| compound | space group | system | functional | result |
|---|---|---|---|---|
| TaRhAu | I4mm | - | DFT (PBEsol) | R(589 nm) 50.26 %; real refractive index (589 nm) 5.181; imaginary part of the refractive index at 589 nm 1.859; real refractive index (193 nm) 1.530; imaginary part of the refractive index at 193 nm 2.343 |
| ScZrBi | I4/mmm, No. 139 | -3% (110) biaxial strain | DFT (r2SCAN) | density of states within about 0.2 eV of the Fermi energy 0.997 states/eV per atom; strain energy Es 24.84 meV atom⁻¹; average in-plane stress (σxx + σyy)/2 (tensile > 0) -5.798 GPa |
| Mg2Cd3AuCu2 | C222, No. 21 | - | DFT (r2SCAN) | cell volume per atom 17.3 A^3/atom |
| TiZnCd2 | P4/mmm, No. 123 | at the lattice parameters of TiZnIn2 | optB86b-vdW | density of states within about 0.2 eV of the Fermi energy 0.985 states/eV per atom; ⟨vF⟩ 3.046 10⁵ m/s; largest local spin magnetic moment μ_spin 0.000 μB |